{"compound": "Ba2La3Cr3Ti2O15", "space_group": "Cmmm", "method": "r²SCAN+U", "magnitude of e²qQ/h at the Ti site [MHz]": 4.84, "highest ν_NQR(Ti) [MHz]": 0.952}